Calculations on orthorhombic Ga$_6$SbBi$_5$ (#25) with r²SCAN yield a longest distance from Bi to its first shell of neighbours of 2.755 Å.